Within MS2, SnTiPbBaO₆ (F4̄3m) is found to have a highest phonon frequency at q = 0 for the cell used in the calculation of 794.8 cm-1.
ordered Mg₀.₂₅Zn₀.₇₅S (P4̄3m) was studied in GGA-PBE, where its highest phonon frequency at q = 0 for the cell used in the calculation equals 349.2 cm-1 and its ΔH_mix relative to ZnS (F4̄3m) and MgS (F4̄3m) equals 8.348 meV atom⁻¹.
Ti₂CO₆ (C222) was studied in GGA-PBE, where its highest phonon frequency at q = 0 for the cell used in the calculation equals 1109 cm-1.
stannic sulfide (SnS₂) (P4₂/nmc) was studied in r2SCAN+D3(BJ)-ATM, where its highest phonon frequency at q = 0 for the cell used in the calculation equals 387.2 cm-1.
Within LDA, CdZnGe₂P₄ (I4̄) is found to have a highest phonon frequency at q = 0 for the cell used in the calculation of 391.9 cm-1 and a ΔH_mix relative to CdGeP₂ (I4̄2d) and ZnGeP₂ (I4̄2d) of 10.90 meV atom⁻¹.
ordered In₀.₅Al₀.₅N (Pmn2₁) was studied in GGA-PBEsol, where its highest phonon frequency at q = 0 for the cell used in the calculation equals 720.5 cm-1.
AgK₃Se₂O₈ (P3̄m1) was studied in GGA-PBE, where its highest phonon frequency at q = 0 for the cell used in the calculation equals 865.8 cm-1.
Within revPBE, a sheet of AlBN2 is found to have a highest phonon frequency at q = 0 for the cell used in the calculation of 1280 cm-1.
A 2D form of PtTaS₄ was studied in GGA-PBE, where its highest phonon frequency at q = 0 for the cell used in the calculation equals 339.3 cm-1.
Within SevenNet-0+D3(BJ) (machine-learned potential), TiHfPbSrO₆ (I4̄) is found to have a highest phonon frequency at q = 0 for the cell used in the calculation of 803.5 cm-1.
Within PET-OMat-S (machine-learned potential), Ga₃AuPt₂ (C2) (remark: doubtful: it relaxed to a cell whose proportions differ from the given one's by over 8%) is found to have a highest phonon frequency at q = 0 for the cell used in the calculation of 194.0 cm-1.
Within GGA-PBEsol, Zr₂SrBaO₆ (Imm2) is found to have a highest phonon frequency at q = 0 for the cell used in the calculation of 784.3 cm-1.
Within PET-MAD-S 1.6 (machine-learned potential), tantalum monophosphide (TaP) (I4₁md) is found to have a highest phonon frequency at q = 0 for the cell used in the calculation of 388.9 cm-1.
chalcopyrite zinc tin diphosphide was studied in GGA-PBEsol, where its highest phonon frequency at q = 0 for the cell used in the calculation equals 350.1 cm-1.
Within PET-OMAD-S (machine-learned potential), BC₂P (Pmm2) is found to have a highest phonon frequency at q = 0 for the cell used in the calculation of 1047 cm-1.
Within MACE-MPA-0 (machine-learned potential), Zr₃Sr₂BaO₉ (P3̄m1) is found to have a highest phonon frequency at q = 0 for the cell used in the calculation of 780.2 cm-1.